Computed values

CaPbO3 (Cmcm) (temperature: 300) was studied in r2SCAN, where its max. principal κL (300 K, BTE, r2SCAN) equals 9.18 W/mK, its smallest principal value of the lattice thermal conductivity tensor at 300 K calculated with the r²SCAN functional equals 3.45 W/mK, its κL,max/κL,min (r2SCAN, 300 K) equals 2.7, its average LTC at 300 K excluding isotope scattering, from r2SCAN Boltzmann transport calculations equals 6.07 W/mK, its ⟨Γ/ω⟩ (phonon BTE, r2SCAN, 300 K) equals 2.9 % and its phonon MFP at 50% of cumulative κL at 300 K from the Boltzmann transport equation with r2SCAN equals 15.7 nm.